DFT results

1. ScAl2Ga2N5 (C2): r²SCAN mean electron mass 0.50 m_e
2. Cs2 F1 Nb1 O3 (I4mm), on the lattice of Rb2NbO3F: LDA (remark: doubtful) mean electron mass 0.40 m_e
3. Cd1 N2 Ti1 (I4̄2d): r²SCAN mean electron mass 0.73 m_e
4. ordered Cs₀.₅Na₀.₅TaO₃ (Amm2): vdW-DF-C09 mean electron mass 0.46 m_e
5. BiF4 (P1): rev-vdW-DF2 (remark: doubtful: it relaxed to a cell whose proportions differ from the given one's by over 8%) mean electron mass 1.01 m_e
6. Al2 B3 N7 Sc2 (Imm2), on the lattice of Ga2Al2B3N7: r²SCAN+rVV10 mean electron mass 0.49 m_e
7. LuAgSSe (C2/m): AM05 mean electron mass 0.84 m_e
8. O6 Se1 Y2 (I4̄2m), -3% biaxial strain in the (110) plane, other dimensions held: r²SCAN mean electron mass 0.75 m_e
9. Ag1 Cs3 K2 Sb2 (R3̄m), -3.6% biaxial strain in the (10-10) plane: r²SCAN mean electron mass 0.65 m_e
10. As1 P1 Rb2 Si1 (Ima2): PBEsol+D3 mean electron mass 0.57 m_e
11. delafossite CuAlO2 (R-3m), -1% uniaxial strain along [0001]: GGA-PBEsol mean electron mass 0.69 m_e
12. C₁₂H₁₄Cl₄N₄O₂Pt (P1̄), at 4.5 GPa: r²SCAN+D3(BJ) mean electron mass 2.49 m_e
13. Na1 O12 Sb1 V4 (P1̄): GGA-PBEsol mean electron mass 3.63 m_e
14. Ag2 Bi1 Cl6 Tl1 (R3̄): r²SCAN mean electron mass 0.69 m_e
15. CrGaB2O6 (R-3): WC (remark: doubtful) mean electron mass 3.90 m_e
16. Br4 Cl2 Cs2 S1 (I4/mmm): PBEsol+D3(BJ) mean electron mass 0.56 m_e